Calculated properties

r2SCAN+rVV10 gives a slab model of the orthorhombic Pca21 ZrO2 (010) surface (free-standing, 6 cation layers) (polar axis c, with 1 × (O replaced by 2 Cl) on each face per 27 Å² cell) (remark: not checked against measurements) a surface energy per unit area (mean of both faces, relative to the crystal and free HCl and H2O at 0 K) of 1.06 J/m², an excess energy over the bulk monoclinic (P21/c) polymorph and free HCl and H2O molecules at 0 K of 330.9 meV per cation, an energy of the parent bulk crystal relative to the bulk monoclinic (P21/c) phase of 34.8 meV per cation, a surface reaction energy for HCl on the bare film, per O swapped for 2 Cl with H2O eliminated (negative if downhill) of -1.726 eV, a size of the vacuum-level shift from one face to the other of 0.00 eV and a shift in bulk-based ionization potential from the bare-slab value (averaged over both surfaces) of 1.26 eV.
r2SCAN+rVV10 gives SiHCl3 on α-cristobalite SiO2(101) with 2.4 trimethylsiloxy and 2.4 OH groups per nm² (coverage 0.61 per nm², intact) (remark: one of several forms of this termination) an adsorbate charge state from Bader charge analysis (net charge, electron gain negative) of 0.00 e and an adsorption-induced vacuum level shift of 0.05 eV.
r²SCAN predicts that Sn on Si's site next to a vacancy of Si in diamond cubic Si (Fd-3m) (net spin 2 μB at charge 0 and 1 μB at charge -1) (remark: it has rearranged away from the named sites; the spin is unsure; from an extrapolated curve; such barriers missed their lab check, and real ones can be far lower) has a classical hole trapping barrier from configuration-coordinate potential energy curves, defect charge -1 before capture of 1.97 eV.
LAK on r2SCAN geometries predicts that a Zn atom (bonded to 4 O; 2.50 Å from the defect) at interstitial H (charge +1; as a hydroxyl; nearest metals Ga at 2.4 Å, Zn at 2.5 Å, Zn at 2.5 Å, Zn at 2.6 Å and Zn at 2.8 Å) in amorphous gallium zinc oxide with an atomic Ga:Zn ratio of 1:2 (remark: such values missed their lab check; a learned potential made the glass; includes a lasting rearrangement of the glass) has a zinc-67 quadrupolar coupling C_Q of -5.3 MHz.
r2SCAN+rVV10//rev-vdW-DF2 predicts that an adlayer of tmm on Al-terminated RuAl(100) (1.07 nm² cell, tmm: trimethylenemethane) (remark: not checked against measurements; a forced packing, past saturation) has an adlayer formation energy per adsorbate at 4.7/nm², with gaseous CH4 and H2 as reference states of 4.42 eV and an adlayer formation energy per adsorbate at 5.6/nm², with gaseous CH4 and H2 as reference states of 5.12 eV.
LAK ΔSCF on r2SCAN geometries predicts that a Ga atom (neighbours O at 1.81, 1.85, 1.90 and 1.90 Å; nearest metal In at 2.95 Å; 3.76 Å from the defect) at an O vacancy (charge +2; the missing O was bonded to 2 In and 2 Ga; nearest metals In at 2.2 Å, Ga at 2.2 Å, Ga at 2.3 Å, In at 2.4 Å and In at 3.0 Å) in amorphous 3:2:1 indium-gallium-zinc oxide (remark: not checked against measurements; a learned potential made the glass; includes a lasting rearrangement of the glass; without the cell's charged background, about 0.2 eV higher per unit of positive charge) has a Ga 2p chemical shift in binding energy, referenced to the average of all Ga sites in the defect-free film of 0.80 eV.
HSE06 (partly with r2SCAN force constants) + T-matrix and Boltzmann transport gives beryllium-site zinc (Zn_{Be}) in wurtzite BeO (neutral, averaged over directions) (remark: the same calculation in r2SCAN missed its lab check) a κ_ph (T = 300 K, n_def = 1 × 10¹⁷ cm⁻³) of 382 W/(m·K), a lattice thermal conductivity (LTC) with 1 × 10^18 defects/cm^3 at T = 300 K of 375 W/(m·K), a lattice thermal conductivity κ_l (300 K, 1e19 defects/cm³) of 330 W/(m·K), a phonon thermal conductivity at 300 K and a defect density of 1 × 10²⁰ cm⁻³ of 181 W/(m·K) and a lattice thermal conductivity κ_L (300 K, 1e21 defects/cm³) of 49.7 W/(m·K).
LDA gives Al,Ti-codoped m-HfO2 (P21/c), 6.25% Al and 3.12% Ti per cation site, compensating V_O on 1.56% of O sites (stress-free, one quasi-random Hf29Al2TiO63 cell) (remark: not checked against measurements) an energy difference from the polar Pca2_1 phase, E − E(Pca2_1) of -41.1 meV per formula unit.
optB88-vdW//rev-vdW-DF2 predicts that CCHCHCHCC adsorbed on the Si-terminated TiSi(210) surface (b < c < a) (remark: the same calculation in rev-vdW-DF2 missed its lab check) has a ΔE_f [CH4(g)/H2(g) reference] of 7.33 eV.
GGA-PBEsol gives Ir (Fm-3m) (under a constant hydrostatic tension of 2 GPa, in shear on (111) along [11-2], other stresses relaxed, stress and strain counted from the hydrostatic state) (remark: past the first instability in r2SCAN) a τ_true(γ = 12.2%) of 19.4 GPa, a τ_true(γ = 14%) of 20.1 GPa, a τ_true(γ = 15.2%) of 20.3 GPa, a τ_true(γ = 17.5%) of 19.8 GPa and a τ_true(γ = 21%) of 15.7 GPa.
TASK on r2SCAN geometries predicts that InGaZnO4 (R3m) with Ti on 6.25% of the Ga sites (7.7×10²⁰ cm⁻³) (crystal with Ga and Zn in separate layers, periodic array of neutral dopants, at the undoped r2SCAN lattice, no spin-orbit coupling) (remark: not checked against measurements) has a theoretical energy gap of the pure host crystal of 2.672 eV.
PBEsol ΔSCF on r2SCAN+rVV10 geometries predicts that a surface Mo atom (bonded to 10 Mo, and to O of the adsorbate; 0.1 Å above the adsorbate-free surface's top heavy atom) beside intact adsorbed SiMe3(OEt) on clean (110) surface of molybdenum (coverage 0.89 per nm²) (remark: its lab check passed, but had no case like this) has a Mo 3d5/2 core-level binding energy relative to E_F (calibrated against one experimental peak) of 227.84 eV and a Mo 3d5/2 BE shift from the substrate signal of -0.05 eV.
RPBE predicts that Co ad-cluster of 3 atoms on Cu(111) (lowest form found, unreacted with the surface) (remark: the same calculation in r2SCAN+rVV10 missed its lab check; a cluster changed between flat and heaped in this method) has a per-atom dissociation energy of the supported cluster into isolated adatoms of 0.52 eV, an energy cost of splitting off one atom as an isolated adatom of 0.98 eV, a per-atom energy with the bulk metal as zero of 1.43 eV and an E_b = (E_slab + n E_atom − E_cluster/slab)/n of 2.92 eV.
LAK on r2SCAN geometries predicts that an O atom (bonded to 2 Ga and 1 Zn; 3.80 Å from the defect) at an O vacancy (charge +2; the missing O was bonded to 1 Ga and 2 Zn; nearest metals Zn at 2.4 Å, Zn at 2.6 Å, Ga at 2.8 Å, Ga at 3.4 Å and Ga at 3.4 Å) in amorphous 1:3:2 indium-gallium-zinc oxide (remark: such values missed their lab check; a learned potential made the glass) has a ¹⁷O QCC (C_Q) of 3.58 MHz.
PBEsol ΔSCF on r2SCAN+rVV10 geometries gives a Cl atom (bonded to Si and Co of the surface) of reacted InCl3 (split into Cl2In (on Co and Si) and Cl (on Co and Si)) on bare CoSi2(111), ending in a Si-Co-Si trilayer (coverage 0.91 per nm²) (remark: its lab check passed, but had no case like this; other products may be lower) a Cl 2p3/2 core-level binding energy relative to E_F (calibrated against one experimental peak) of 198.85 eV.
HSE gives an O vacancy in a stack of orthorhombic Hf0.5Zr0.5O2 between TiN(111) electrodes (4.4 Å from the electrode's outer plane at interface 1, in the orthorhombic Hf0.5Zr0.5O2, at a site bonded to 2 Hf + 1 Zr, 6.3×10¹³ per cm²) (remark: one site in one model; includes a false magnetism of the electrode) a closest Hf-Hf approach across the vacancy of 3.13 Å.
r2SCAN ΔSCF on r2SCAN+rVV10 geometries gives a surface W atom (bonded to 10 W, and to S of the adsorbate; 0.1 Å above the adsorbate-free surface's top heavy atom; one of 2 alike) beside the adsorbed product of the step EtSH → SEt* + H* (EtSH dissociates at a bond to H) on clean (110) surface of tungsten (coverage 0.88 per nm²) (remark: its lab check passed, but had no case like this; the product may have lower forms) a W 4f7/2 core-level binding energy relative to E_F (calibrated against one experimental peak) of 31.17 eV, a W 4f7/2 BE shift from the substrate signal of -0.22 eV, an initial-state part of BE(W 4f7/2) − BE(substrate W 4f7/2) of -0.08 eV and a relaxation contribution to the W 4f7/2 chemical shift with respect to the substrate peak of -0.14 eV.
HSE06 on r2SCAN geometries gives an O vacancy (charge +1; the missing O was bonded to 2 In, 1 Ga and 1 Zn; nearest metals Zn at 2.2 Å, In at 2.2 Å, In at 2.4 Å, Ga at 2.8 Å and Zn at 3.2 Å) in am-InGaZnO4 (remark: not checked against measurements; a learned potential made the glass; it may ionize in a larger cell; this form is never the stable one in HSE06) a standard deviation of the full EPR spectrum due to In, Ga and H hyperfine splittings of 365.3 mT, an rms EPR linewidth ΔB_rms (whole pattern, In, Ga and H hyperfine structure, top-contributing nucleus left out) of 39.5 mT and a PR_spin (fraction of cell, ≈170 atoms) of 0.045.
HISS predicts that chlorine incorporated in place of oxygen in an amorphous oxide of In, Ga and Zn in the atomic ratio 10:1:1 (at an O site originally bonded to Ga at 1.84 Å, In at 2.04 Å, In at 2.14 Å, Fermi level at the conduction band minimum, against ½Cl2 and ½O2) (remark: a learned potential made the glass; not checked against measurements; one site in one model; the ion has left its site, so it's more like an interstitial near a neutral vacancy; includes a lasting rearrangement of the glass) has a charged-state formation energy (q = -1) of 2.55 eV.
transition-state theory on rev-vdW-DF2 predicts that a single Cl adatom on the bare Ti termination of TiN(111) (remark: the same calculation in r2SCAN+rVV10 missed its lab check on barriers; the program warned about an electronic state) has a single-path hopping rate in the most favorable direction at 25 °C of 1.8e+08 s⁻¹, a single-path hopping rate in the most favorable direction at 100 °C of 1.3e+09 s⁻¹, a single-path hopping rate in the most favorable direction at 250 °C of 1.2e+10 s⁻¹ and a single-path hopping rate in the most favorable direction at 400 °C of 4.3e+10 s⁻¹.
HSE06 on r2SCAN geometries predicts that an H atom (of a hydroxyl; nearest O at 1.019 and 1.59 Å; its O has Ga at 1.83 Å (which has 4 O), Ga at 1.93 Å (5 O)) at interstitial H (charge -1; as a hydroxyl; nearest metals Ga at 2.2 Å, Ga at 2.7 Å, Ga at 3.0 Å, Ga at 3.2 Å and Ga at 3.3 Å) in am-Ga2O3 (remark: such values missed their lab check, which had only other elements; a learned potential made the glass; metals trap two of the electrons, and in HSE06 such forms are almost never as stable as charge +1; includes a lasting rearrangement of the glass) has a ²H quadrupole coupling constant C_Q of 0.165 MHz and an asymmetry parameter η of the electric field gradient tensor of 0.10.
ωB97M-V//ωB97X-D3(BJ) predicts that the gas-phase reaction MoOF4 + B(OH)(OSiH3)2 → MoO(OB(OSiH3)2)F3 + HF (second reactant: a molecular model of boron's hydroxyl; surface modeled: silica) (remark: not checked against measurements) has a Δ‡H at 298 K (singlet PES, referenced to separated reactants) of 27.1 kJ mol⁻¹.
r²SCAN predicts that the intrinsic stacking fault (ISF) on (111) in cubic InP (F-43m) (under 2% compressive biaxial strain in the plane) has an expansion normal to the fault plane of 0.01 Å and a potential energy offset for electrons across the fault, cation-face side minus anion-face side of 0.014 eV.
PBE0-D3(BJ) predicts that the gas-phase reaction SiF4(OMe2) → SiF4 + Me2O (remark: a ligand is only loosely held) has a length of the Si-O bond to the dissociating ligand before dissociation of 2.695 Å, a sum of Wiberg-Mayer bond orders to the leaving ligand of 0.08, a Bader charge of the leaving ligand in the reactant of 0.02 e and an electronic bond dissociation energy without fragment relaxation of 31 kJ mol⁻¹.
ωB97M-V//ωB97X-D3(BJ) gives gaseous AsF3 (name: arsenic trifluoride) a vertical IP of 12.78 eV.
rev-vdW-DF2 gives the dissociation of adsorbed HCOO into adsorbed CO2 and H on F-precovered Rh(111) (11.9 F atoms per nm²) (1.01 nm² cell) (remark: the barrier may be too high, as the path starts above the reactants' lowest state; the saddle is mainly another motion than the bond's breaking) a transition-state C–H bond length for the bond being broken of 1.18 Å, a magnitude of the TS imaginary frequency with the slab atoms held fixed of 38 cm-1, a net Bader charge of the adsorbate at the transition state of -0.15 e and a change in forward activation energy on including zero-point energy of -0.10 eV.
transition-state theory on rev-vdW-DF2//r2SCAN+rVV10 predicts that the reaction O-H* + HfCp(NMe2)3 → O-Hf(C5H5)(NMe2)2* + HNMe2 (HfCp(NMe2)3 = (cyclopentadienyl)tris(dimethylamido)hafnium) on β-Si3N4(0001) with mixed OH/NH termination (6.0 and 6.0 groups per nm², respectively) (1.50 nm² cell, gas at 10 Pa) (remark: this method missed its lab check on sticking probabilities; an upper limit; no saddle was found; the slab has a lower form) has a log10 γ (γ = reaction probability per collision) at 250 °C of 0.0.
a collision-limit estimate on PBE0-D3(BJ) gives the gas-phase reaction SiF3(NCO) → SiF3 + NCO (remark: not checked against measurements) an upper limit of log10 k∞ (k∞ in s⁻¹) at 200 °C of -39.2, an upper limit of log10 k∞ (k∞ in s⁻¹) at 300 °C of -29.1 and an upper limit of log10 k∞ (k∞ in s⁻¹) at 400 °C of -22.1.
scalar-relativistic LDA gives a pair of neutral Te and Pt atoms in vacuum (lowest electronic state found, relative to the separate atoms) (remark: not checked against measurements; lacks spin-orbit coupling, which matters here) an interaction energy at a separation of 2 Å of -3.086 eV and an interaction energy at a separation of 2.2 Å of -4.858 eV.
optB88-vdW//rev-vdW-DF2 predicts that the reaction MoH(Cp)* → Mo(Cp)* + H* on Si-terminated tetragonal MoSi2(112) (remark: the same calculation in rev-vdW-DF2 missed its lab check) has an E_TS − E_IS, with the adsorbed reactant as initial state of 0.06 eV.
r²SCAN predicts that zirconium-site germanium (Ge_{Zr}) in rock-salt ZrN (Fm-3m) (remark: not checked against measurements) has a defect relaxation volume of 1.4 Å^3, a slope of the defect formation energy versus biaxial strain in the (001) plane (tensile positive) of -37 meV/% and a strain derivative of the defect formation energy under uniaxial tension along [100] of -15 meV/%.
DD-PBE0 predicts that N on O's site in amorphous In-Ga oxide (In:Ga = 2:1) (at an O site originally bonded to Ga at 1.87 Å, Ga at 1.92 Å, In at 2.24 Å) (remark: a learned potential made the glass; not checked against measurements, and a related check on crystals missed; a single hole may be bound too weakly; one site in one model; may include the glass's own relaxation) has an effective two-electron correlation energy (U_eff) of -1.18 eV.